First-principles data

Compound; Symmetry; observed; Theory; Result
Y7ZrW4N16; Pm; -; r²SCAN; "percentage of the positive CTE contribution offset by negative-Grüneisen modes at 300 K (r2SCAN) 5 %; orientationally averaged coefficient of linear thermal expansion αL at 300 K from fully quasiharmonic r²SCAN calculations 6.0 ×10⁻⁶ K⁻¹; average αK_T from 300 to 1000 K calculated with r²SCAN 2.79 MPa/K"
Ca2MgIrO6; P21/c; -; r²SCAN; "percentage of the positive CTE contribution offset by negative-Grüneisen modes at 300 K (r2SCAN) 0.00 %; orientationally averaged coefficient of linear thermal expansion αL at 300 K from fully quasiharmonic r²SCAN calculations 9.8 ×10⁻⁶ K⁻¹; r2SCAN thermoelastic relaxation strength Δ at 300 K 12.23 parts per thousand"
orthorhombic Lu₂Cu₂O₅; Pna2₁; -; r²SCAN; "percentage of the positive CTE contribution offset by negative-Grüneisen modes at 300 K (r2SCAN) 10 %; orientationally averaged coefficient of linear thermal expansion αL at 300 K from fully quasiharmonic r²SCAN calculations 5.2 ×10⁻⁶ K⁻¹; r2SCAN thermoelastic relaxation strength Δ at 300 K 3.66 parts per thousand"
hexagonal RhBO₃; P6₃/m; -; r²SCAN; percentage of the positive CTE contribution offset by negative-Grüneisen modes at 300 K (r2SCAN) 9 %
hexagonal Cu₃Si; P6₃/mmc; Cu3Si (phase not stated): linear thermal expansion coefficient = 14.6 10⁻⁶/K; r²SCAN; "percentage of the positive CTE contribution offset by negative-Grüneisen modes at 300 K (r2SCAN) 0.00 %; orientationally averaged coefficient of linear thermal expansion αL at 300 K from fully quasiharmonic r²SCAN calculations 18.8 ×10⁻⁶ K⁻¹"
α-La₂WO₆; -; -; r²SCAN; "percentage of the positive CTE contribution offset by negative-Grüneisen modes at 300 K (r2SCAN) 2 %; orientationally averaged coefficient of linear thermal expansion αL at 300 K from fully quasiharmonic r²SCAN calculations 7.5 ×10⁻⁶ K⁻¹"
monoclinic CaThNb₂O₈; C2; -; r²SCAN; "percentage of the positive CTE contribution offset by negative-Grüneisen modes at 300 K (r2SCAN) 0.00 %; r²SCAN coefficient of thermal expansion along the direction of lowest expansion at 300 K -22.9 ×10⁻⁶ K⁻¹; highest linear thermal expansivity over all directions at 300 K from r2SCAN 45.5 ×10⁻⁶ K⁻¹; axial CTE anisotropy Δα (max − min) at T = 300 K, r2SCAN 68.3 ×10⁻⁶ K⁻¹; r2SCAN linear CTE along the least expanding axis at 300 K -22.9 ×10⁻⁶ K⁻¹"
Y2WO6; P212121; -; r²SCAN; "percentage of the positive CTE contribution offset by negative-Grüneisen modes at 300 K (r2SCAN) 0.00 %; orientationally averaged coefficient of linear thermal expansion αL at 300 K from fully quasiharmonic r²SCAN calculations 6.8 ×10⁻⁶ K⁻¹"
FeAlN2; P-4m2; -; r²SCAN; "percentage of the positive CTE contribution offset by negative-Grüneisen modes at 300 K (r2SCAN) 15 %; orientationally averaged coefficient of linear thermal expansion αL at 300 K from fully quasiharmonic r²SCAN calculations 2.8 ×10⁻⁶ K⁻¹"
monoclinic TaON; C2/m; -; r²SCAN; "percentage of the positive CTE contribution offset by negative-Grüneisen modes at 300 K (r2SCAN) 38 %; orientationally averaged coefficient of linear thermal expansion αL at 300 K from fully quasiharmonic r²SCAN calculations 2.0 ×10⁻⁶ K⁻¹"
monoclinic Pr₂TaNbO₈; C2; -; r²SCAN; percentage of the positive CTE contribution offset by negative-Grüneisen modes at 300 K (r2SCAN) 0.00 %
B2 NiAl; Pm3̄m; linear thermal expansion coefficient = 15.1 10⁻⁶/K (B2 (CsCl type)); r²SCAN; "percentage of the positive CTE contribution offset by negative-Grüneisen modes at 300 K (r2SCAN) 0.00 %; orientationally averaged coefficient of linear thermal expansion αL at 300 K from fully quasiharmonic r²SCAN calculations 12.0 ×10⁻⁶ K⁻¹"
indium beta-alumina (InAl₁₁O₁₇); -; -; r²SCAN; "percentage of the positive CTE contribution offset by negative-Grüneisen modes at 300 K (r2SCAN) 4 %; orientationally averaged coefficient of linear thermal expansion αL at 300 K from fully quasiharmonic r²SCAN calculations 5.8 ×10⁻⁶ K⁻¹"
HfZrFe4; F-43m; -; r²SCAN; "percentage of the positive CTE contribution offset by negative-Grüneisen modes at 300 K (r2SCAN) 0.00 %; orientationally averaged coefficient of linear thermal expansion αL at 300 K from fully quasiharmonic r²SCAN calculations 8.2 ×10⁻⁶ K⁻¹"
tetragonal Mn₅Ga₂Al; I4/mmm; -; r²SCAN; "percentage of the positive CTE contribution offset by negative-Grüneisen modes at 300 K (r2SCAN) 0.00 %; orientationally averaged coefficient of linear thermal expansion αL at 300 K from fully quasiharmonic r²SCAN calculations 20.8 ×10⁻⁶ K⁻¹"
trigonal YGeAsO₆; P312; -; r²SCAN; percentage of the positive CTE contribution offset by negative-Grüneisen modes at 300 K (r2SCAN) 4 %
monoclinic ZnCo₂O₄; P2/m; -; r²SCAN; "percentage of the positive CTE contribution offset by negative-Grüneisen modes at 300 K (r2SCAN) 0.00 %; orientationally averaged coefficient of linear thermal expansion αL at 300 K from fully quasiharmonic r²SCAN calculations 11.9 ×10⁻⁶ K⁻¹"
tetragonal Mg₂GeO₄; I4̄2d; -; r²SCAN; "percentage of the positive CTE contribution offset by negative-Grüneisen modes at 300 K (r2SCAN) 66 %; orientationally averaged coefficient of linear thermal expansion αL at 300 K from fully quasiharmonic r²SCAN calculations 1.3 ×10⁻⁶ K⁻¹"
post-perovskite CaPtO₃; -; -; r²SCAN; "percentage of the positive CTE contribution offset by negative-Grüneisen modes at 300 K (r2SCAN) 0.00 %; orientationally averaged coefficient of linear thermal expansion αL at 300 K from fully quasiharmonic r²SCAN calculations 7.6 ×10⁻⁶ K⁻¹"
tetragonal Ca₂AlO₄; I4/mmm; -; r²SCAN; "percentage of the positive CTE contribution offset by negative-Grüneisen modes at 300 K (r2SCAN) 0.00 %; orientationally averaged coefficient of linear thermal expansion αL at 300 K from fully quasiharmonic r²SCAN calculations 14.1 ×10⁻⁶ K⁻¹"
tetragonal PbCeN; P4/nmm; -; r²SCAN; "percentage of the positive CTE contribution offset by negative-Grüneisen modes at 300 K (r2SCAN) 0.00 %; orientationally averaged coefficient of linear thermal expansion αL at 300 K from fully quasiharmonic r²SCAN calculations 18.6 ×10⁻⁶ K⁻¹; Young's modulus times the square of the r2SCAN mean linear thermal expansion coefficient at 300 K 18.5 J/(m³ K²)"
triclinic Cs₂AgNbTe₄; P1̄; -; r2SCAN+rVV10; percentage of the positive CTE contribution offset by negative-Grüneisen modes at 300 K (r2SCAN) 0.00 %
orthorhombic Hf₃ZrNb₂Al₂; Pmmm; -; r²SCAN; "percentage of the positive CTE contribution offset by negative-Grüneisen modes at 300 K (r2SCAN) 7 %; orientationally averaged coefficient of linear thermal expansion αL at 300 K from fully quasiharmonic r²SCAN calculations 5.6 ×10⁻⁶ K⁻¹; abs(mean αL(300–1000 K) − 8 × 10⁻⁶/K) by r²SCAN 2.4 ×10⁻⁶ K⁻¹"
cubic Cu; Fm3̄m; linear thermal expansion coefficient = 17.6 10⁻⁶/K (fcc, 273 to 573 K); r²SCAN; "percentage of the positive CTE contribution offset by negative-Grüneisen modes at 300 K (r2SCAN) 0.00 %; orientationally averaged coefficient of linear thermal expansion αL at 300 K from fully quasiharmonic r²SCAN calculations 16.1 ×10⁻⁶ K⁻¹; thermal stress coefficient on Si (CTE from r2SCAN) 2.85 MPa/K"